At the DFT (r2SCAN) level, Ga₄C₃ (C2/m, no. 12) (remark: doubtful: two programs disagree under PBEsol) shows an imaginary part of the refractive index at 589 nm of 0.126 and an optical constant n at 193 nm of 2.674.

According to r2SCAN+D3(BJ)-ATM, the (10-10) surface of SrCa2MgAu4 (R-3m) (5.7 Å film) (remark: doubtful: it includes the strain energy of another functional's geometry) has a specific surface energy of 0.84 J/m².

At the DFT (r2SCAN) level, a Tl atom occupying an In lattice site in In₂CuAuTe₄ (I-42m, no. 121) (site fraction 1/8) (remark: doubtful: the k-mesh, or the interpolation on it, may be too coarse) shows an average bond length at the dopant site (4 nearest neighbors) of 2.925 Å.

According to PET-MAD-S 1.6 (machine-learned potential), neutral antisite Si on the C sublattice (site 2 of 3) in Si₅C₃ (P3m1, no. 156) (supercell size: 32 atoms, chemical potential limit: Si-rich) has an energy of formation of 3.01 eV.

According to HSE03, the (100) surface plane of Ni₂ScP₂ (I4/mmm, no. 139) (thickness t = 5.6 Å) (remark: doubtful: it includes the strain energy of another functional's geometry) has a specific surface energy of 1.68 J/m².

According to r2SCAN+D3(BJ), Nb₂CSe₂ (P-3m1, no. 164) has a lattice parameter a of 3.317 Å and a lattice constant c of 9.030 Å.

At the hybrid DFT (HSE06) level, Tl substituting for Si in BaSi2 (P4332) (1 in 32) (remark: doubtful: it includes the strain energy of another functional's geometry) shows a substitution energy of 0.94 eV.

According to hybrid DFT (HSE06), the (110) surface of V2Mo (I4/mmm) (10.6 Å film) (remark: doubtful: it includes the strain energy of another functional's geometry) has a specific surface energy of 2.77 J/m².

According to DFT (LDA), IrP2 (P21/c) has a V/N of 15.0 Å³ per atom.

According to rVV10, a 2D slab of ordered ScSBr₀.₅I₀.₅ (Pmm2, no. 25) (1L nanosheet) has a calculated band gap of 1.77 eV.

According to v2-sregTM, a neutral Na interstitial defect in cubic spinel cadmium indium oxide (28 atoms per supercell) has a calculated largest eigenvalue gap in the neighborhood of the Fermi level of 1.046 eV and a calculated ε(lowest unoccupied) − ε(highest occupied) of 0.000 eV.

According to hybrid DFT (HSE06), a neutral O vacancy (6-fold site) in ZnRuSr₂O₆ (I4/m, no. 87) (40 atoms per supercell) has a density of states N(E) averaged over approximately E_F ± 0.4 eV of 0.178 states/eV per atom, an electron spin polarization in an energy window around E_F of 91.50 %, a net spin magnetization integrated over the cell of 10 Bohr magnetons and a max. atomic spin moment m_s of 1.768 Bohr magnetons.

At the hybrid DFT (HSE06) level, Mo substituting for V in VRu2Si (P4/mmm) (1 in 8) (remark: doubtful: the cell isn't fully relaxed) shows a substitution energy of 1.10 eV.

According to HISS, the (010) surface plane of AlSr₂GeP (P2₁/m, no. 11) (thickness t = 4.2 Å) (remark: doubtful: it includes the strain energy of another functional's geometry) has a specific surface energy of 0.59 J/m².

According to DFT (r2SCAN), BaTi4S8 (R-3m) has a density of states N(E) averaged over approximately E_F ± 0.4 eV of 0.534 states/eV per atom.

At the DFT (r2SCAN) level, a Bi atom occupying a Sn lattice site (site 2 of 2) in Sn₃Pb₂MgTe₆ (C2/m, no. 12) (16.7% Bi-doped) shows a calculated largest eigenvalue gap in the neighborhood of the Fermi level of 0.580 eV and a calculated ε(lowest unoccupied) − ε(highest occupied) of 0.000 eV.

At the DFT (PBEsol) level, a Nb atom occupying an In lattice site (site 2 of 2) in In₅Ti₂ (P4/mbm, no. 127) (10% Nb-doped) shows a density of states N(E) averaged over approximately E_F ± 0.4 eV of 0.755 states/eV per atom.

At the SG4 level, Hf₂Se₃ (R-3, no. 148) (remark: doubtful: it includes the strain energy of another functional's geometry) shows a formation energy from the elements of -1.28 eV per atom.

According to r2SCAN+SOC, the (10-11) surface of Na2ThAs2 (P-3m1) (10.3 Å film) has a conduction band minimum below the vacuum level of 4.28 eV.

At the DFT (PBEsol) level, Ni₃Fe₇ (C2/m, no. 12) shows a net magnetization of 1.73 μB/atom. When Fe0.7Ni0.3 (alloy, fcc, Fm-3m) is measured, the saturation moment per atom is 1.16 μB (powder, 5 K, 5 μm single-crystal particles, magnetization curve extrapolation).

At the BEEF-vdW level, a sheet of RhPoBr (C2/m) (1 layer) shows a formation energy from the elements of -0.36 eV per atom.

At the hybrid DFT (HSE06) level, the (001) surface plane of SnTiS₄ (P2₁/c, no. 14) (thickness t = 12.2 Å) shows a conduction band minimum below the vacuum level of 5.21 eV.

According to r2SCAN+SOC, GaRuV (I4mm, no. 107) has a density of states N(E) averaged over approximately E_F ± 0.2 eV of 0.471 states/eV per atom and an avg. Fermi velocity v_F of 3.380 10⁵ m/s.

According to DFT (LDA), an Y atom occupying a La lattice site in Pd₇La (Fm-3m, no. 225) (site fraction 1/4) (remark: doubtful: it includes the strain energy of another functional's geometry) has a substitution energy of -0.42 eV.